First-principles data

At the r²SCAN ΔSCF on r²SCAN+rVV10 geometries level, a surface Y atom (bonded to 5 O, and to Cl of the adsorbate; 1.5 Å below the adsorbate-free surface's top heavy atom; one of 3 alike) beside the adsorbed product of the step O-H* + TiCl4 → O-TiCl3* + HCl on hydroxylated cubic bixbyite Y₂O₃(111) (3.1 bridging OH/nm²) (surface coverage 0.52 nm⁻²) (remark: its lab check passed, but had no case like this; its calibration, in a metal, may not carry over; the product may have lower forms; less sure for a transition metal in a compound) shows an Y 3d5/2 BE (vs. E_vac of the adsorbate-free surface, one-point calibration to experiment) of 160.31 eV.